Zr4As4F7 [C2/m, monoclinic], spin polarization neglected / r²SCAN+rVV10 / heat of formation: -2.71 eV per atom
ZrMo2O6 [P42/mnm] / r2SCAN meta-GGA / net magnetic moment μ: 0.44 μ_B/atom
SrNiP2O7 [P21/c, monoclinic] / r²SCAN+U / density: 3.85 g cm⁻³ / E_compound − E_competing phases: 3 meV/atom
Ba2CuZrN3 [Pmma] / r2SCAN meta-GGA / density: 5.53 g cm⁻³ / E_compound − E_competing phases: 75 meV/atom / E_coh: 5.02 eV per atom
ZrAsP [Pnma, orthorhombic] / r²SCAN+rVV10 / density: 6.14 g cm⁻³ / E_coh: 5.25 eV per atom / electronic density of states at the Fermi level N(EF): 0.147 per eV per atom
K2Ni2(PO4)3 [P212121] / r2SCAN meta-GGA / heat of formation: -1.95 eV per atom
Cd2BeO3 [Cmc21, orthorhombic] / HSE06 hybrid DFT / calculated smallest valence-to-conduction band separation at the same k-point: 2.41 eV / density: 6.47 g cm⁻³ / E_compound − E_competing phases: 60 meV/atom
K12Ga5Ge7H41 [Pm, monoclinic] / r2SCAN meta-GGA / heat of formation: -0.21 eV per atom
Ba2Sb2Te3 [R-3m, rhombohedral] / r²SCAN+rVV10 / net magnetic moment μ: 0.00 μ_B/atom
Li2CaB6Te2 [Aea2, orthorhombic] / r²SCAN+rVV10 / G-modulus: 25 GPa / Young's modulus (Y): 63 GPa
Cr5Nb2W2O18 [P42nm, tetragonal] / r²SCAN+U / atomic volume: 10.7 Å^3/atom
CsPt2In [C2/c, monoclinic] / r2SCAN meta-GGA / density: 10.28 g cm⁻³ / E_compound − E_competing phases: 304 meV/atom / E_coh: 3.72 eV per atom / electronic density of states at the Fermi level N(EF): 0.34 per eV per atom